First-principles data

## TaWO4 [Cmmm], (100) surface, 14.0 Å film
PBE results
WF: 4.34 eV

## (10-10) hexagonal C2GaV surface [P6_3mc], 5.7 Å thick film
PBE results
calculated bandgap: 0.60 eV

## rhombohedral InO3Sc [R3c]
SevenNet-l3i5 (machine-learned potential) results
stiffness matrix element C44: 66.21 GPa
isotropic Poisson ratio (VRH): 0.322
aggregate compressional wave velocity VP: 6.706 km/s
transverse elastic wave velocity in the polycrystal: 3.433 km/s
Debye temperature from elastic constants: 492.0 K

## hexagonal AlAs3Ga2MgMn6 [P-6m2]
PET-OMat-S (machine-learned potential) results
stiffness matrix element C44: 51.37 GPa
largest normal-mode wavenumber at the simulation cell's Brillouin-zone center: 389.2 cm^-1
mixing enthalpy with respect to P-6m2 MgMn6Ga3As3 and P-6m2 MgMn6Al3As3: 2.906 meV/atom
isotropic Poisson ratio (VRH): 0.247
aggregate compressional wave velocity VP: 5.615 km/s
transverse elastic wave velocity in the polycrystal: 3.254 km/s

## 4H-S2Sn
PBE+D3(BJ) results
a-axis lattice constant: 3.666 angstrom
length of lattice vector c: 11.64 angstrom
mass per unit volume: 4.483 g/cm³
mean nearest-neighbor separation: 2.582 angstrom
mean interlayer d-spacing: 5.818 angstrom
expt.: a = 3.65, c = 11.8 Å (berndtite-4H); S2Sn (P-3m1): density = 4.49 g/cm³

## cubic GePdY [F-43m]
PBE results
average DOS within approximately ±0.2 eV of the Fermi level: 1.136 states/eV per atom
avg. Fermi velocity vF: 2.594 10⁵ m/s

## ScAgP2S6 [P-31c]
r²SCAN results
hole effective mass (harmonic mean over directions): 2.197 m_0

## (110) tetragonal ordered Mg0.5Cd0.5Se surface [I-42d], 17.0 Å thick film
r²SCAN results
E_vac − E_CBM: 3.97 eV

## rhombohedral ordered LiTa0.5Nb0.5O3 [R3], substitutional Cd impurity at the Li site (site 2 of 2), 1/8 substitution
MACE-MPA-0 (machine-learned potential) results
energy of substitution: 2.85 eV

## hexagonal Al2CO [P-6m2]
PBE results
a-axis lattice constant: 3.474 angstrom
length of lattice vector c: 4.092 angstrom
mass per unit volume: 3.184 g/cm³
mean nearest-neighbor separation: 2.006 angstrom
min. internuclear distance: 2.006 angstrom
expt.: Al2CO (wurtzite type, P63mc): density = 3.09 g/cm³ (X-ray density, x-ray diffraction)

## Ga3AsBi2 [Imm2], (010) surface, 19.4 Å film
PBE results
WF: 4.12 eV

## trigonal C6Si2TiW3 [P31m]
WC results
remark: doubtful: it includes the strain energy of another functional's geometry
formation energy per atom: 0.29 eV/atom

## InPd2Sb, (100)-oriented film, film thickness ~8 Å, plane indexed on the ordered lattice, Al replacing the outermost In atoms
PBE results
average DOS within approximately ±0.2 eV of the Fermi level: 0.416 states/eV per atom

## Ge2Sn [P-3m1], (11-20) surface, 8.6 Å film, hydrogen-capped
LDA results
VBM depth below vacuum: 4.62 eV

## (100) orthorhombic AlAs2Ga2Sb surface [Pmn2_1], 8.2 Å thick film
HSE06@PBE results
VBM depth below vacuum: 5.26 eV

## TiNi3-type ThPd3 [P63/mmc], neutral H interstitial, 32-atom cell, Pd-rich
PBEsol results
formation energy: 0.13 eV